PBEsol on r²SCAN geometries predicts that Cr diffusing by the vacancy mechanism in Mo₂C [Pbcn] (on the Mo site, paired with a V_Mo, axes a < c < b) has a magnetic moment of Cr (at the transition state) of 0.88 μB.

DFT-r2SCAN gives a Cr interstitial (Crᵢ) in Hf [P6₃/mmc] a magnetic moment of Cr of 1.32 μB, a relaxation volume of 14.6 Å³ and a shortest Cr-Hf distance of 2.27 Å.

PBEsol on r²SCAN geometries gives Si-site Cr (Cr_Si) in Ti₅Si₃ [P6₃/mcm] a magnetic moment of Cr of 0 μB.

RPBE on r²SCAN geometries gives interstitial Cr diffusion in Ni₂Si [Pnma] (lattice parameters b < a < c) a magnetic moment of Cr (at the transition state) of 1.70 μB.